At the LDA on r²SCAN+rVV10 geometries level, a free-standing (010) film of 4 cation layers cut from polar orthorhombic (Pca21) ZrO2 (polar axis c, in-plane lattice relaxed, with areas as cut, bare) (remark: not checked against measurements) shows an E_surf (mean of both faces) of 1.90 J/m^2, an excess energy over the monoclinic bulk crystal (space group P21/c) of 834.4 meV per cation, an E_rel of the parent crystal (reference: bulk monoclinic P21/c) of 40.1 meV per cation and an abs. face-to-face vacuum-level offset of 0.00 eV.
According to HSE06 on r²SCAN+rVV10 geometries, a freestanding (110)-oriented Hf₀.₅Zr₀.₅O₂ thin film 3 cation layers thick, cut from the ferroelectric orthorhombic Pca2_1 phase (spontaneous polarization along c, Hf/Zr/Hf/Zr plane sequence, bare slab) (remark: not checked against measurements; it may have no barrier to the lower form; only metastable) has an E_surf (mean of both faces) of 1.81 J/m^2, an excess energy over the monoclinic bulk crystal (space group P21/c) of 1450.5 meV per cation and an abs. face-to-face vacuum-level offset of 0.03 eV.